Task: estimate the HSE result for orthorhombic PtPdS2 (Pmmm) (temperature: 300).
Answer: κ_L along c at 300 K (HSE06, phonon BTE) 53.04 W/(m·K)

Q: What does r²SCAN give for monoclinic Al10Zn2Ta3 (C2/m)?
A: The hyperbolic bandwidth is 0.00 eV, the metric chroma (C*) is 3, the lightness L* is 81, the colour coordinate a* is -1, the CIE b* is -3 and the lowest principal plasma energy is 2.35 eV.

Q: What does Boltzmann equation in PET-MAD, on a structure that the potential relaxed and DFT didn't give for hexagonal LiO (P63/mmc) (temperature: 300)?
A: The relative weight of the Wigner coherence term in κ_lat at 300 K (BTE with an ML interatomic potential) is 7.00 %, the fractional four-phonon scattering rate Γ_4/Γ_tot of heat-carrying phonons at 300 K from the Boltzmann transport equation (BTE) using an ML interatomic potential is 17.0 %, the mean free path above which phonons carry half of the heat at 300 K (Boltzmann transport, machine-learned potential) is 6.8 nm, the 300 K lattice thermal conductivity (LTC) along a from the Peierls–Boltzmann equation using a machine-learned potential is 8.04 W/(m·K), the b-axis lattice thermal conductivity at 300 K (machine-learned interatomic potential, phonon BTE) is 8.04 W/(m·K) and the κ_L along c at 300 K (MLIP-BTE) is 6.43 W/(m·K).

Q: What does r2SCAN+rVV10 give for orthorhombic CdCaSiS4 (Ama2)?
A: The lowest optical phonon frequency ω_opt(Γ) is 45 cm⁻¹, the wavenumber of the highest vibrational mode at the Brillouin zone center with TO–LO splitting is 571 cm⁻¹ and the mean polar phonon frequency is 113 cm⁻¹.

Q: What does Boltzmann equation in r2SCAN give for cubic Lu4C3 (I-43d) (temperature: 300)?
A: The mean κ_lat at T = 300 K obtained by solving the phonon Boltzmann equation with r2SCAN force constants is 5.25 W/(m·K), the minimum principal component of κ_ph(300 K) from the BTE at the r²SCAN level is 5.25 W/(m·K), the lattice thermal conductivity anisotropy ratio κ_max/κ_min at 300 K (BTE, r2SCAN) is 1.00, the mean fractional phonon linewidth at T = 300 K from r²SCAN Boltzmann transport calculations is 1.40 % and the Wigner coherence term as a fraction of the total lattice thermal conductivity at 300 K (r2SCAN, Boltzmann transport) is 8.99 %.

Q: What does r2SCAN+U give for monoclinic LaTiB2O6 (P21/m) (remark: the magnetic order is undecided)?
A: The magnetic moment is 0.10 μ_B/atom.

Task: estimate the HSE result for rhombohedral Mn2MgCaO4 (R-3m).
Answer: theoretical E_gap 3.70 eV

Q: What does r²SCAN give for cubic Ta4CN3 (Pm-3m)?
A: The formation energy is -0.91 eV atom⁻¹.

Q: What does HSE give for monoclinic Be2Mg3N3F (P21/m)?
A: The formation energy is -1.39 eV atom⁻¹.

Q: What does r²SCAN give for rhombohedral Tl11Nb3O15Te (R3)?
A: The theoretical E_P at the smallest direct gap is 0.07 eV.

Q: What does r²SCAN give for hexagonal ScAs (P63/mmc)?
A: The shear modulus of elasticity is 62 GPa and the elastic modulus is 151 GPa.

Q: What does r²SCAN give for hexagonal TaNaO2(10-10) surface (P63/mmc)?
A: The γ_surf is 1.66 J m⁻².